Calculated properties

Task: estimate the HSE06 result for BiPtS (001) (space group P2₁3) (6.3 Å thin film) (remark: doubtful: it includes the strain energy of another functional's geometry).
Answer: surface energy 0.37 J/m²

Task: estimate the r²SCAN result for Pt-site Mn (MnPt) in L12 AlPt₃ (1-in-24 replacement).
Answer: substitution energy -0.81 eV

Q: What does r²SCAN give for a neutral O vacancy defect (VO) (3-fold site) in ReIn₆O₁₂ (space group R-3) (38-atom supercell)?
A: The mean outward shift of the defect site's first shell of neighbours is 0.161 Å and the largest shift of a host atom is 0.782 Å.

Q: What does r²SCAN give for Sn₂Si₅ (001) (space group C2/m) (slab thickness 9.2 Å, H-passivated)?
A: The ionization potential is 4.70 eV.

Q: What does PBEsol give for Zr-site Hf (HfZr) in FeB-type zirconium monogermanide (1-in-16 replacement)?
A: The substitution energy is 0.36 eV.

Q: What does PET-OMAD-S (machine-learned potential) give for AgPd₄Ca₅ (space group P4/mmm)?
A: The formation energy is -0.56 eV per atom.

Task: estimate the PBEsol result for Zn₃Ca₂ (100) (space group Immm) (4.4 Å thin film).
Answer: surface energy 0.89 J/m²

Task: estimate the PBEsol result for MgLi2SiSe3S (space group Cm).
Answer: transverse speed of sound in a polycrystal 2.218 km/s and elastic Debye temperature 263.4 K

Task: estimate the PBEsol result for Sr-site La (LaSr) in AlTiSr₂O₆ (space group Fm-3m) (1-in-8 replacement).
Answer: substitution energy -3.39 eV

Task: estimate the LDA result for O-site H (HO) (4-fold site) in bridgmanite (magnesium metasilicate) (1-in-24 replacement).
Answer: net spin moment of the cell 0.999 μB and largest spin moment on one atom 0.158 μB

Q: What does HSE06 give for Ti2ZnAl3 (space group P2/m)?
A: The theoretical band gap is 0.00 eV.

Q: What does HSE06 give for neutral interstitial He (Heᵢ) in RuNi₂CaO₆ (space group R3) (40-atom supercell)?
A: The net spin moment of the cell is 24 μB and the largest spin moment on one atom is 1.882 μB.

Task: estimate the r²SCAN result for the (10-11) surface of CaTiO3 (space group R-3) (13.1 Å film).
Answer: electron affinity 1.26 eV

Task: estimate the PBEsol+DMFT result for Pt2Ni3 (space group I4/mmm).
Answer: largest lasting moment of a d shell in the paramagnet 0.451 μB and largest instantaneous moment of a d shell 1.060 μB

Task: estimate the TM result for In4NAs2Sb (space group R3m).
Answer: density of states within about 0.4 eV of the Fermi level 0.123 states/eV per atom

Q: What does PBEsol give for a (110) thin film of CuTiHf (with a thickness of about 11 Å)?
A: The density of states within about 0.2 eV of the Fermi level is 1.098 states/eV per atom.

Q: What does PET-OMat-S (machine-learned potential) give for Pb2Cd2Sn4TeS7 (space group Cm)?
A: The volume is 27.0 Å³ per atom.

Task: estimate the LDA result for a neutral Se vacancy defect (VSe) (site 2 of 3) in Mo₂TaS₃Se₃ (space group Cm) (27-atom supercell).
Answer: density of states within about 0.4 eV of the Fermi level 0.419 states/eV per atom

Task: estimate the r2SCAN+D4 result for Ba2SrAu6 (space group P-31m) (remark: doubtful: the average over energy may be far from the value at the Fermi level itself, and can even change the other way).
Answer: density of states within about 0.4 eV of the Fermi level 0.323 states/eV per atom

Task: estimate the HSE06 result for ordered In₀.₂Ga₀.₄Al₀.₄P (010) (space group Cm) (3.9 Å thin film).
Answer: electron affinity 3.46 eV

Q: What does r²SCAN give for CuSbS (010) (space group Pnma) (4.0 Å thin film)?
A: The surface energy is 0.37 J/m².

Task: estimate the r²SCAN result for ordered Na₀.₅Li₀.₅RuO₃ (space group C2).
Answer: density of states within about 0.4 eV of the Fermi level 0.450 states/eV per atom

Task: estimate the PET-OMat-S (machine-learned potential) result for InCuPtHf (space group F-43m) (remark: without LO-TO splitting).
Answer: highest zone-center phonon frequency 148 cm⁻¹

Task: estimate the HSE12 result for the (010) surface of CaAgSb (space group Pnma) (4.6 Å film).
Answer: electron affinity 3.04 eV

Task: estimate the LDA result for the (110) surface of K2SnBr4 (space group C2/m) (8.1 Å film) (remark: doubtful: it includes the strain energy of another functional's geometry).
Answer: surface energy 0.19 J/m²

Q: What does PBEsol give for RuSc₇N₈ (space group Fmmm) (near configuration)?
A: The density of states within about 0.4 eV of the Fermi level is 0.299 states/eV per atom, the spin polarisation near the Fermi level is -8.89 %, the net spin moment of the cell is 0.755 μB, the largest spin moment on one atom is 0.223 μB and the interaction energy of the pair (negative for attraction) is 0.013 eV.

Task: estimate the PBEsol+DMFT result for TiSi2-type Al₂Ru.
Answer: largest lasting moment of a d shell in the paramagnet 0.019 μB and largest instantaneous moment of a d shell 1.404 μB

Task: estimate the SevenNet-l3i5 (machine-learned potential) result for Co₂RhHf₃ (space group P4/mmm).
Answer: bulk modulus 167 GPa

Task: estimate the r2SCAN+D3(BJ)-ATM+SOC result for PdSrP (11-20) (space group P-6m2) (8.2 Å thin film).
Answer: work function 3.42 eV

Task: estimate the PBEsol result for the (100) surface of PtPd2Ag6 (space group C2/m) (12.7 Å film).
Answer: density of states within about 0.2 eV of the Fermi level 0.330 states/eV per atom

Task: estimate the HSE06 result for a neutral Tc vacancy defect (VTc) in TcCs₂Cl₄I₂ (space group I4/mmm) (36-atom supercell, referenced to the pure elements) (remark: doubtful: it includes the strain energy of another functional's geometry).
Answer: formation energy 3.10 eV

Q: What does r²SCAN give for Sn₄Au₃Sr₂Ge (space group C222)?
A: The lattice constant a is 6.699 Å, the lattice constant b is 6.709 Å and the lattice constant c is 11.32 Å.